1. Nb3S5 [P1]: r²SCAN a 5.833 angstrom, b-axis length 7.143 angstrom, c-axis length 7.913 angstrom, crystallographic density Dx 4.961 g/cm^3, average nearest-neighbor distance ⟨dNN⟩ 2.441 angstrom
2. LiScSe2 [P3m1]: PET-OMat-S (machine-learned potential) C44 1.36 GPa, VRH Poisson's ratio 0.384
3. As3Rh4SbZr4 [P-43m], -2.25% uniaxial deformation along [001]: PBEsol+DMFT largest local d moment surviving at long times in the paramagnet 0.013 μ_B, largest instantaneous d-shell magnetic moment 1.186 μ_B
4. Zr4SiN5 [R-3m], at 4 GPa: GGA-PBEsol atomic volume 11 Å³ per atom
5. rock-salt mercury selenide, at 1.5 GPa: HSE12s density of states N(E) averaged over approximately EF ± 0.2 eV 0.380 states/eV per atom, average Fermi velocity 6.666 10⁵ m/s
6. CoMoO6Y2 [R-3]: GGA-PBEsol (remark: not the ground state) crystallographic density Dx 6.357 g/cm^3, average nearest-neighbor distance ⟨dNN⟩ 2.034 angstrom, a 5.591 angstrom, c-axis length 12.41 angstrom, average Mo-site bond length (6 nearest neighbors) 1.986 angstrom
7. S4Sn3Te2 [P3m1]: r2SCAN+D3(BJ) a 3.795 angstrom, c-axis length 18.76 angstrom, crystallographic density Dx 5.248 g/cm^3, average nearest-neighbor distance ⟨dNN⟩ 2.674 angstrom, shortest Te nearest-neighbour distance 2.881 angstrom, largest Te–ligand distance in the first coordination shell 2.888 angstrom
8. Pd3Bi [I4/mmm]: r²SCAN density of states N(E) averaged over approximately EF ± 0.2 eV 0.419 states/eV per atom, average Fermi velocity 5.574 10⁵ m/s, shear modulus (VRH average) 27.79 GPa, modulus of elasticity (Hill average) 78.18 GPa, C11 160.1 GPa, C12 127.9 GPa